First-principles data

A surface Si atom (bonded to O and 2 Si, and to F of the adsorbate; 1.5 Å below the adsorbate-free surface's top heavy atom) beside reacted NF3 (split into F2N (on Ge) and F (on Si)) on dimerized (100) face of Si₀.₅Ge₀.₅, each dimer carrying OH on its silicon atom and H on its germanium atom, with the OH groups zigzagging from side to side along the row (θ = 0.82 nm⁻²) was studied in r2SCAN+rVV10 (remark: one random arrangement of the alloy; other products may be lower), where its interatomic distance between bonded Si and O atoms equals 1.64 angstrom, its length of the shortest silicon–silicon bond equals 2.34 angstrom, its maximum bond distance r_max(Si–Si) equals 2.35 angstrom and its interatomic distance of the Si-F bond (substrate to adsorbate) equals 1.61 angstrom.

A surface Si atom (bonded to O and 2 C; 1.4 Å below the adsorbate-free surface's top heavy atom) beside reacted atomic H (turned into CH4 (with CH3 from the slab, with no bond to the surface)) on SiO₂(101) (α-cristobalite, OSiMe3: 2.4 nm⁻², OH: 2.4 nm⁻²) (θ = 0.61 nm⁻²) was studied in r2SCAN+rVV10 (remark: one of several forms of this termination; other products may be lower), where its interatomic distance between bonded Si and O atoms equals 1.66 angstrom and its interatomic distance between bonded Si and C atoms equals 1.87 angstrom.